First-principles data

A pair made of a missing O atom and a Sc dopant on a Hf site in ordered Hf0.5Zr0.5O2 [Pc] (on the O site with 2 Hf + 2 Zr neighbours at a mean 2.19 Å, net spin 1 μB at charge -2 and 0 μB at charge -3, in a metastable form at charge -3) was studied in HISS (remark: the pair isn't bound at some charges; the host itself traps this carrier about as well; this method missed its lab check), where its charge-state transition level (-2/-3) referenced to the VBM equals 6.31 eV and its charge-state transition level (-2/-3) under the CBM equals 0.19 eV.
An Ar interstitial in hafnon (HfSiO4) was studied in DD-RSH-CAM (remark: the carriers may be the host's own; a lower state may be missing; this method missed its lab check), where its charge-state transition level (0/-2) referenced to the VBM equals 7.14 eV and its charge-state transition level (0/-2) under the CBM equals 1.75 eV.